First-principles data

## Sn3Rh9Y3B2 (space group P-62m)
DFT (r2SCAN) results
L* value: 77
a* value: 0.00
b* value: 1
CIELAB chroma C*: 1

## HfMgSc2 (space group P4/mmm)
DFT (r2SCAN) results
shear elastic modulus: 37.3 GPa
Young's modulus: 93.4 GPa
Poisson coefficient: 0.25
theoretical density: 5.19 g/cm3
bulk modulus (K): 62.7 GPa
Ranganathan–Ostoja-Starzewski anisotropy index: 2.6

## dehydroxylated pyrophyllite (Al2Si4O11) (space group P-1)
r2SCAN+rVV10 results
effective mass of holes at 30° to the a-axis: 3.1 m₀
effective mass of holes at 30° to the ac-plane normal: 8.2 m₀

## InZnCu6 (space group P-6m2)
DFT (r2SCAN) results
R(450 nm): 51 %
R(550 nm): 75 %
R(633 nm): 88 %
R(650 nm): 89 %

## Co2Y2B2CN (space group P4mm)
DFT (r2SCAN) results
EFG tensor eigenvalue V_zz for Co: 4.33 ×10²¹ V/m²
(V_xx − V_yy)/V_zz at the Co site: 0.09
size of the Co NMR quadrupolar coupling C_Q: 44.0 MHz
highest nuclear quadrupole resonance frequency of cobalt: 9.41 MHz
EFG tensor eigenvalue V_zz for C: -0.99 ×10²¹ V/m²
(V_xx − V_yy)/V_zz at the C site: 0.00

## Ga2Mn6CN (space group Fm-3m)
DFT (r2SCAN) results
small-sphere absorption in water over the 400–700 nm range: 13 μm²/μm³
small-sphere absorption in water over the 700–1350 nm range: 4.7 μm²/μm³

## Rh6BaSi4 (space group P-6m2)
DFT (r2SCAN) results
mean Bader atomic volume of barium: 20.6 Å³
mean Bader atomic volume of rhodium: 16.6 Å³
mean Bader atomic volume of silicon: 11.4 Å³

## NiScO4B (space group Pmc2_1)
hybrid DFT (HSE06) results
calculated smallest direct band-gap energy E_g,dir: 4.63 eV

## La4RhSi3 (space group Pmm2)
DFT (r2SCAN) results
orbital-resolved DOS at E_F for La 5d (eV⁻¹ per La atom): 0.80
orbital-resolved DOS at E_F for La 4f (eV⁻¹ per La atom): 0.10
orbital-resolved DOS at E_F for Rh 4d (eV⁻¹ per Rh atom): 0.43
orbital-resolved DOS at E_F for Si 3p (eV⁻¹ per Si atom): 0.36

## AlZnPtTi (space group F-43m)
DFT (r2SCAN) results
R(450 nm): 38 %
R(550 nm): 47 %
R(633 nm): 52 %
R(650 nm): 53 %

## Sc2TiVO6 (space group R3)
r2SCAN+U shifted to the HSE06 gap results
long-wavelength limit of the optical refractive index n_∞: 2.41
optical permittivity ε_opt: 5.82
optical constant n at 589 nm: 3.60
birefringence Δn at long wavelengths: 0.042
birefringence at 589 nm: 0.384
direct absorption onset at α = 1 μm⁻¹: 1.99 eV

## Ca2Ag (space group Pnma)
DFT (r2SCAN) results
unscreened plasma frequency: 3.57 eV
root mean square (RMS) electron velocity on the Fermi surface: 4.77 ×10⁵ m/s
ρ_0λ product: 19.5 ×10⁻¹⁶ Ω m²
smallest principal plasma frequency: 3.50 eV
largest principal plasma frequency: 3.64 eV
resistivity–mean free path product along the best axis: 18.8 ×10⁻¹⁶ Ω m²

## Mg4Ir (space group I4/m)
DFT (r2SCAN) results
EFG tensor eigenvalue V_zz for Mg: 1.80 ×10²¹ V/m²
(V_xx − V_yy)/V_zz at the Mg site: 0.65
size of the Mg NMR quadrupolar coupling C_Q: 8.67 MHz
highest nuclear quadrupole resonance frequency of magnesium: 2.43 MHz

## MgMnP (space group P4/nmm)
DFT (r2SCAN) results
orbital-resolved DOS at E_F for Mn 3d (eV⁻¹ per Mn atom): 0.73
orbital-resolved DOS at E_F for P 3p (eV⁻¹ per P atom): 0.19

## Al2Au2PdNiTi2 (space group P-4m2)
DFT (r2SCAN) results
reflectance trough wavelength: 650 nm
dip reflectivity R_dip: 41 %

## C10H13ClN4O (space group Cc)
r2SCAN+rVV10 results
energy separation between the two highest valence bands: 0.00 eV